Simulation summary

Q: What does r²SCAN give for Ba$_{2}$Br$_{5}$ (Ibam) (-2.25% biaxial strain in the (001) plane, other dimensions held)?
A: The mean nearest-neighbour distance is 3.201 Å, the shortest Br–neighbor distance in the first coordination shell is 3.149 Å and the largest Br–ligand distance in the first coordination shell is 3.850 Å.

Q: What does r²SCAN give for AcRbSe$_{2}$ (P6$_{3}$/mmc) (on the lattice of RbAcTe2)?
A: The mean nearest-neighbour distance is 3.403 Å and the mean distance d$_{avg}$ of the 6 nearest atoms from the Se site is 3.563 Å.

Q: What does r²SCAN give for Sc2SeI4 (I4/mmm) (on the lattice of Tl2SeI4)?
A: The mean nearest-neighbour distance is 3.231 Å and the mean distance d$_{avg}$ of the 8 nearest atoms from the Sc site is 3.654 Å.

Q: What does HSE06+D3 give for AuS (C2/m) (-2.25% biaxial strain in the (100) plane, other dimensions held)?
A: The mean nearest-neighbour distance is 2.303 Å, the shortest Au–neighbor distance in the first coordination shell is 2.290 Å and the largest Au–ligand distance in the first coordination shell is 2.341 Å.

Task: estimate the r²SCAN result for Sc$_{6}$SiGeC$_{2}$ (Fm-3m) (+1.6% biaxial strain in the (001) plane, other dimensions held).
Answer: mean nearest-neighbour distance 2.415 Å, shortest Si–neighbor distance in the first coordination shell 3.154 Å and largest Si–ligand distance in the first coordination shell 3.179 Å

Q: What does r²SCAN give for Sn$_{4}$GeTe$_{5}$ (I4) (+2.25% shear strain between [100] and [001])?
A: The mean nearest-neighbour distance is 2.963 Å, the shortest Ge–neighbor distance in the first coordination shell is 2.794 Å and the largest Ge–ligand distance in the first coordination shell is 3.287 Å.

Q: What does r²SCAN+rVV10 give for MnTeF (P3m1) (on the lattice of MnSeF)?
A: The mean nearest-neighbour distance is 2.326 Å and the mean distance d$_{avg}$ of the 3 nearest atoms from the Te site is 2.755 Å.

Q: What does r²SCAN give for CaRb$_{2}$Cl$_{2}$I$_{2}$ (I4/mmm) (+2% biaxial strain in the (001) plane, other dimensions held)?
A: The mean nearest-neighbour distance is 3.114 Å, the shortest Ca–neighbor distance in the first coordination shell is 2.743 Å and the largest Ca–ligand distance in the first coordination shell is 2.743 Å.

Task: estimate the r²SCAN result for Rb$_{4}$SSe (R-3m) (on the lattice of Cs4SSe).
Answer: mean nearest-neighbour distance 3.563 Å and average Rb-site bond length (first coordination sphere) 3.821 Å

Q: What does r²SCAN give for NaSbSSe (R3m) (on the lattice of NaIrSSe)?
A: The mean nearest-neighbour distance is 2.660 Å and the mean distance d$_{avg}$ of the 6 nearest atoms from the Sb site is 2.688 Å.

Q: What does r²SCAN+rVV10 give for Zr$_{2}$S$_{3}$Te (P3m1) (+1% biaxial strain in the (0001) plane, other dimensions held)?
A: The mean nearest-neighbour distance is 2.629 Å, the shortest S–neighbor distance in the first coordination shell is 2.546 Å and the largest S–ligand distance in the first coordination shell is 2.593 Å.

Q: What does rev-vdW-DF2 give for PtS$_{2}$ (R-3m) (-3.6% biaxial strain in the (0001) plane, other dimensions held)?
A: The mean nearest-neighbour distance is 2.371 Å, the shortest Pt–neighbor distance in the first coordination shell is 2.366 Å and the largest Pt–ligand distance in the first coordination shell is 2.381 Å.

Task: estimate the PBEsol result for Mg3CdSe4 (R-3m) (on the lattice of Mg3ZnSe4).
Answer: mean nearest-neighbour distance 2.693 Å and mean distance d$_{avg}$ of the 6 nearest atoms from the Cd site 2.756 Å

Task: estimate the r²SCAN result for Pt3In2S2 (R-3m) (on the lattice of Rh3In2S2).
Answer: mean nearest-neighbour distance 2.476 Å and mean distance d$_{avg}$ of the 2 nearest atoms from the Pt site 2.345 Å

Q: What does r²SCAN+rVV10 give for SnWTa$_{2}$S$_{8}$ (P3m1) (on the lattice of Ta2WSnSe8)?
A: The mean nearest-neighbour distance is 2.526 Å and the mean distance d$_{avg}$ of the 3 nearest atoms from the S site is 2.526 Å.

Q: What does r²SCAN give for AgHI$_{2}$ (I4/mcm) (on the lattice of KHI2)?
A: The mean nearest-neighbour distance is 2.376 Å and the mean distance d$_{avg}$ of the 8 nearest atoms from the Ag site is 3.685 Å.

Q: What does r²SCAN give for Sn$_{3}$PdAu$_{4}$ (Pmm2) (remark: doubtful: two programs disagree under PBEsol)?
A: The mean nearest-neighbour distance is 2.786 Å, the cell parameter a is 4.340 Å, the b is 5.708 Å and the c lattice constant is 6.997 Å.

Q: What does r²SCAN give for t-ZrO$_{2}$ (remark: doubtful: two programs disagree under PBEsol)?
A: The mean nearest-neighbour distance is 2.077 Å.

Q: What does PBEsol give for ZrP2 (P6/mmm) (on the lattice of ZrGa2)?
A: The mean nearest-neighbour distance is 2.559 Å and the mean distance d$_{avg}$ of the 3 nearest atoms from the P site is 2.357 Å.

Q: What does r²SCAN give for HfZr$_{2}$N (Immm) (on the lattice of Zr2TiN)?
A: The mean nearest-neighbour distance is 2.159 Å and the mean distance d$_{avg}$ of the 2 nearest atoms from the Hf site is 2.041 Å.

Task: estimate the r²SCAN result for ZnAg$_{2}$GeS$_{3}$Te (Cm) (on the lattice of Ag2ZnSnS3Te).
Answer: mean nearest-neighbour distance 2.410 Å and mean distance d$_{avg}$ of the 4 nearest atoms from the Ge site 2.366 Å

Q: What does r²SCAN give for AgAuF$_{6}$ (R-3) (remark: doubtful: two programs disagree under PBEsol)?
A: The mean nearest-neighbour distance is 1.989 Å.

Q: What does r²SCAN give for HfNb2 (Cmmm) (on the lattice of TaNb2)?
A: The mean nearest-neighbour distance is 2.783 Å and the mean distance d$_{avg}$ of the 8 nearest atoms from the Hf site is 2.911 Å.

Task: estimate the r²SCAN result for SnPd$_{2}$Hf (Fm-3m) (on the lattice of LiPd2Sn).
Answer: mean nearest-neighbour distance 2.726 Å and mean distance d$_{avg}$ of the 8 nearest atoms from the Hf site 2.726 Å

Q: What does r²SCAN+D3(BJ) give for hexagonal GaTe (P6$_{3}$/mmc) (+3.6% shear strain between [11-20] and [1-100])?
A: The mean nearest-neighbour distance is 2.538 Å, the shortest Te–neighbor distance in the first coordination shell is 2.652 Å and the largest Te–ligand distance in the first coordination shell is 2.676 Å.

Q: What does HSE06 give for MnCaF$_{6}$ (R-3) (+1.5% biaxial strain in the (0001) plane, other dimensions held)?
A: The mean nearest-neighbour distance is 1.858 Å, the shortest F–neighbor distance in the first coordination shell is 1.800 Å and the largest F–ligand distance in the first coordination shell is 1.800 Å.

Q: What does r²SCAN give for MgPd$_{2}$Pt$_{2}$ (Immm) (on the lattice of Pt2Pd2Zn)?
A: The mean nearest-neighbour distance is 2.718 Å and the mean distance d$_{avg}$ of the 12 nearest atoms from the Mg site is 2.747 Å.

Q: What does r²SCAN give for half-Heusler TiIrSb (F-43m) (+2.4% uniaxial strain along [110], other dimensions held)?
A: The mean nearest-neighbour distance is 2.662 Å, the shortest Ti–neighbor distance in the first coordination shell is 2.657 Å and the largest Ti–ligand distance in the first coordination shell is 2.703 Å.

Task: estimate the r²SCAN result for SnHfO3 (P21/m) (on the lattice of PbHfO3).
Answer: mean nearest-neighbour distance 2.126 Å and mean distance d$_{avg}$ of the 4 nearest atoms from the Sn site 2.277 Å

Task: estimate the r²SCAN result for Cu2Si (P-62m) (on the lattice of Pd2Si).
Answer: mean nearest-neighbour distance 2.430 Å and average Cu-site bond length (first coordination sphere) 2.656 Å

Q: What does r²SCAN give for Cu$_{2}$Zr$_{3}$Hf (P4mm) (on the lattice of HfZr3Au2)?
A: The mean nearest-neighbour distance is 2.932 Å and the mean distance d$_{avg}$ of the 12 nearest atoms from the Cu site is 3.058 Å.

Task: estimate the PBEsol result for TlMg (Pm-3m) (on the lattice of LiTl).
Answer: mean nearest-neighbour distance 2.960 Å and mean distance d$_{avg}$ of the 8 nearest atoms from the Mg site 2.960 Å